crystal, system, functional, remark, result
SiBrCl2_ads → SiBrCl_ads + Cl_ads on silicon-terminated Mo5Si3(110), -, optB88-vdW//rev-vdW-DF2, not checked against measurements, ΔrE for separately adsorbed species -0.85 eV
wurtzite beryllium oxide, "Va_O defect, μ_tot(q = +2) = 0 μB, μ_tot(q = +1) = 1 μB", HSE06, such values missed their lab check, "lattice relaxation energy in charge state +2, starting from the relaxed structure of charge state +1 2.04 eV; HR factor, q = +2, starting at the q = +1 geometry 30; effective phonon energy ħΩ in charge state +2, along the +2/+1 configuration coordinate 61 meV; lattice relaxation energy in charge state +1, starting from the relaxed structure of charge state +2 2.04 eV; HR factor, q = +1, starting at the q = +2 geometry 26; effective phonon energy ħΩ in charge state +1, along the +2/+1 configuration coordinate 71 meV"
Q³ α-cristobalite SiO2(101) surface (4.9 SiOH nm⁻²), "band of the torsion of OH bonded to Si (mixed with the Hf-C stretch of CH3 bonded to Hf; one mode per cell) at the reacting site after the step O-H* + HfCp2Me2 → O-Hf(C5H5)2Me* + CH4, cell area 1.6 nm²", r²SCAN+rVV10, such values missed their lab check in r2SCAN+rVV10; the product may have lower forms, harmonic wavenumber 457 cm⁻¹; harmonic vibrational frequency upon H-to-D isotopic substitution 345 cm⁻¹
a-In–Ga–Zn–O with cation ratio In:Ga:Zn = 1:3:6, "O atom (bonded to 2 Ga and 2 Zn; 3.87 Å from the defect) at an O vacancy holding one H (charge +1; as H on metal; the missing O was bonded to 1 Ga and 2 Zn; nearest metals Zn at 1.8 Å, Ga at 1.8 Å, Ga at 2.8 Å, Zn at 2.9 Å and Zn at 3.4 Å)", HSE06 on r²SCAN geometries, such values missed their lab check; a learned potential made the glass, ¹⁷O quadrupole coupling constant (C_Q) -2.65 MHz